Computed values

AuAlNI (No. 160); r2SCAN+D3(BJ); energy of formation: -0.30 eV/atom
Zr2CN (No. 156); r²SCAN; energy of formation: -1.57 eV/atom